1. adsorbed H2O2 on the rhodium (111) surface already bearing 1.9 methylcyclopentadienyl groups per square nanometer, lateral cell area: 1.57 nm²: rev-vdW-DF2 shortest bond from adsorbate O to surface Rh 2.31 Å, longest O-H bond length within the adsorbate 1.01 Å, O-O bond length within the adsorbate 1.50 Å
2. amorphous Ga-Zn oxide (Ga:Zn = 2:1), O atom (bonded to 2 Ga and 1 Zn; to 2 Ga without the defect; 3.38 Å from the defect) at an O vacancy (charge +2; the missing O was bonded to 2 Ga and 1 Zn; nearest metals Ga at 2.0 Å, Ga at 2.4 Å, Zn at 2.9 Å, Ga at 3.0 Å and Zn at 3.7 Å): HSE06 on r²SCAN geometries (remark: such values missed their lab check; a learned potential made the glass; includes a lasting rearrangement of the glass) quadrupole coupling C_Q of ¹⁷O 4.12 MHz